MgSrCs₂Br₆ in Fm3̄m by DFT-PBEsol => elastic constant C44 7.83 GPa, Poisson's ratio (Hill average) 0.294
ZnPtSr in P4/nmm by PET-MAD-S 1.6 (machine-learned potential) => elastic constant C44 35.26 GPa, Poisson's ratio (Hill average) 0.312, longitudinal speed of sound in a polycrystal 3.241 km/s, transverse speed of sound in a polycrystal 1.695 km/s, elastic Debye temperature 198.5 K
YHBrI in R3m by PET-OMat-S+D3(BJ) (machine-learned potential) => elastic constant C44 6.36 GPa, Poisson's ratio (Hill average) 0.255
Ir₂Ti₂Ca in I4/mmm by MACE-MPA-0 (machine-learned potential) => elastic constant C44 33.35 GPa, Poisson's ratio (Hill average) 0.362, longitudinal speed of sound in a polycrystal 4.298 km/s, transverse speed of sound in a polycrystal 1.996 km/s, elastic Debye temperature 248.1 K
Zr4CoPt in P4/mcc by PET-OMat-S (machine-learned potential) => elastic constant C44 32.31 GPa, Poisson's ratio (Hill average) 0.386, longitudinal speed of sound in a polycrystal 4.248 km/s, transverse speed of sound in a polycrystal 1.833 km/s, elastic Debye temperature 229.2 K
ScLuO₂ in R3̄m by DFT-PBEsol => elastic constant C44 51.37 GPa, Poisson's ratio (Hill average) 0.303
ordered Si₀.₅Ge₀.₁₂₅Sn₀.₃₇₅ in P3m1 by PET-OMAD-S (machine-learned potential) => elastic constant C44 27.66 GPa, Poisson's ratio (Hill average) 0.280, Vickers hardness (empirical estimate) 4.761 GPa
AlGa₄Ir in I4/mcm by PET-OMat-S (machine-learned potential) => elastic constant C44 23.33 GPa, Poisson's ratio (Hill average) 0.311
Al₅Ni₂TaTi₂ in P4/mbm by PET-OMat-S (machine-learned potential) => elastic constant C44 99.25 GPa, Poisson's ratio (Hill average) 0.277, longitudinal speed of sound in a polycrystal 6.233 km/s, transverse speed of sound in a polycrystal 3.462 km/s, elastic Debye temperature 465.7 K
CuSr₂ in I4/mmm by PET-OMAD-S (machine-learned potential) => elastic constant C44 10.54 GPa, Poisson's ratio (Hill average) 0.255, longitudinal speed of sound in a polycrystal 3.043 km/s, transverse speed of sound in a polycrystal 1.745 km/s, elastic Debye temperature 179.3 K
KFr₂I₃ in P3̄m1 by SG4 => elastic constant C44 7.33 GPa, Poisson's ratio (Hill average) 0.295, longitudinal speed of sound in a polycrystal 1.829 km/s, transverse speed of sound in a polycrystal 0.986 km/s, elastic Debye temperature 86.39 K
ZnMgAlSbO₆ in R3 by SevenNet-l3i5+D3(BJ) (machine-learned potential) => elastic constant C44 89.99 GPa, highest zone-centre vibration of the computed cell 722.8 cm⁻¹, energy of mixing from AlZn2SbO6 and AlMg2SbO6 in the R3 structure 0.031 meV/atom, Poisson's ratio (Hill average) 0.280, longitudinal speed of sound in a polycrystal 7.601 km/s, transverse speed of sound in a polycrystal 4.202 km/s
CdScCsBr₆ in P312 by PET-MAD-S 1.6 (machine-learned potential) => elastic constant C44 6.44 GPa, Poisson's ratio (Hill average) 0.339, longitudinal speed of sound in a polycrystal 2.650 km/s, transverse speed of sound in a polycrystal 1.308 km/s, elastic Debye temperature 129.1 K
Sr₂CsO₆I in R3 by SevenNet-0 (machine-learned potential) => elastic constant C44 23.68 GPa, Poisson's ratio (Hill average) 0.311, longitudinal speed of sound in a polycrystal 4.387 km/s, transverse speed of sound in a polycrystal 2.296 km/s, elastic Debye temperature 289.4 K
FeNb₃Zr₂ in R3̄m by PET-OMat-S (machine-learned potential) => elastic constant C44 52.23 GPa, Poisson's ratio (Hill average) 0.341
PdLaSi in P6₃/mmc by PET-OMat-S (machine-learned potential) => elastic constant C44 20.84 GPa, Poisson's ratio (Hill average) 0.377, longitudinal speed of sound in a polycrystal 4.148 km/s, transverse speed of sound in a polycrystal 1.841 km/s, elastic Debye temperature 218.8 K